Compound & Symmetry & Functional & Heat of formation [eV/atom] \\
\hline
tetragonal Cs$_2$CuAuI$_6$ & I4/mmm & r2SCAN+rVV10 & -0.83 \\